First-principles data

According to r2SCAN, In7Pt2Y in I4/mmm, No. 139 has a shear modulus of 39.2 GPa, a Young's modulus of 102 GPa, a Poisson ratio of 0.30, a density of 9.32 g/cm³, a hydrostatic bulk modulus of 84.6 GPa and a universal anisotropy index of 0.06.
At the r2SCAN+rVV10 level, IrSr6N in C2/m, No. 12 shows a shear modulus of 12.8 GPa, a Young's modulus of 31.9 GPa, a Poisson ratio of 0.25, a density of 4.06 g/cm³, a hydrostatic bulk modulus of 19.5 GPa and a universal anisotropy index of 0.97.
According to r2SCAN, CaPt(PO4)2 in P-3 has a shear modulus of 37.5 GPa, a Young's modulus of 96.1 GPa, a Poisson ratio of 0.28, a density of 5.10 g/cm³, a hydrostatic bulk modulus of 73.2 GPa and a universal anisotropy index of 0.29.
At the r2SCAN level, Pt2Sc2Sr in I4/mmm, No. 139 shows a shear modulus of 25.0 GPa, a Young's modulus of 68.3 GPa, a Poisson ratio of 0.36, a density of 8.09 g/cm³, a hydrostatic bulk modulus of 84.1 GPa and a universal anisotropy index of 0.21.
At the r2SCAN level, Al5Ru6Fe in Immm, No. 71 shows a shear modulus of 126 GPa, a Young's modulus of 319 GPa, a Poisson ratio of 0.26, a density of 8.37 g/cm³, a hydrostatic bulk modulus of 225 GPa and a universal anisotropy index of 0.15.
At the r2SCAN level, La2CuSe4O12 in P21/c, No. 14 shows a shear modulus of 22.1 GPa, a Young's modulus of 58.0 GPa, a Poisson ratio of 0.31, a density of 4.71 g/cm³, a hydrostatic bulk modulus of 46.0 GPa and a universal anisotropy index of 2.0.
According to r2SCAN, Zr4CAs2N in P-3m1, No. 164 has a shear modulus of 111 GPa, a Young's modulus of 274 GPa, a Poisson ratio of 0.24, a density of 6.94 g/cm³, a hydrostatic bulk modulus of 173 GPa and a universal anisotropy index of 0.26.
According to r2SCAN, InPtEu in Pnma, No. 62 has a shear modulus of 27.6 GPa, a Young's modulus of 74.3 GPa, a Poisson ratio of 0.35, a density of 10.9 g/cm³, a hydrostatic bulk modulus of 79.8 GPa and a universal anisotropy index of 0.54.
According to r2SCAN, Ni7Co5 in Cmmm, No. 65 has a shear modulus of 105 GPa, a Young's modulus of 272 GPa, a Poisson ratio of 0.30, a density of 9.22 g/cm³, a hydrostatic bulk modulus of 223 GPa and a universal anisotropy index of 1.3.
According to r2SCAN, Zn2Pd3Hf2 in C2/m, No. 12 has a shear modulus of 45.4 GPa, a Young's modulus of 122 GPa, a Poisson ratio of 0.35, a density of 11.4 g/cm³, a hydrostatic bulk modulus of 130 GPa and a universal anisotropy index of 1.0.
According to r2SCAN, InZnHfSc in P4mm, No. 99 has a shear modulus of 42.6 GPa, a Young's modulus of 111 GPa, a Poisson ratio of 0.30, a density of 8.44 g/cm³, a hydrostatic bulk modulus of 93.7 GPa and a universal anisotropy index of 2.2.
At the r2SCAN level, Ag2BaF8 in I-4, No. 82 shows a shear modulus of 8.6 GPa, a Young's modulus of 23.4 GPa, a Poisson ratio of 0.36, a density of 4.90 g/cm³, a hydrostatic bulk modulus of 27.4 GPa and a universal anisotropy index of 0.49.